crystal & case & theory & remark & result \\
\hline
SiH2Cl2(ads) → SiH2Cl(ads) + Cl(ads) on RhSi(011) (MnP structure, b < a < c), Si termination, Si precoverage 12.6 nm⁻² & 1.58 nm² cell & rev-vdW-DF2 & the search may have missed a lower arrangement of the layer & d(Cl–Si) at the transition state for the bond being cleaved 2.20 Å; modulus of the imaginary harmonic frequency of the transition structure on a rigid slab 99 cm-1; total net Bader charge of the adsorbed species in the TS geometry -0.37 e; ΔZPE‡ (forward) -0.03 eV \\
the reaction SiCl4* → SiCl3* + Cl* on Si-terminated tetragonal MoSi2(112) precovered with 14.5 F per nm² & 1.24 nm² cell & rev-vdW-DF2 & the layer has a lower arrangement that the search missed; the saddle has no imaginary mode on a rigid slab; the surface itself rearranges; may include a further rebuilding of the surface; the saddle is mainly another motion than the bond's breaking & d(Cl–Si) at the transition state for the bond being cleaved 2.92 Å; total net Bader charge of the adsorbed species in the TS geometry -0.35 e; ΔZPE‡ (forward) -0.01 eV \\